DFT results

crystal  space group  case  theory  E_vac − E_CBM [eV]
Ag2Te3S  Cc  (010) slab, 18.1 Å thin film  HSE06 hybrid DFT  4.15
CdI2-type SiS2  -  atomically thin sheet, 2-layer  HISS  4.71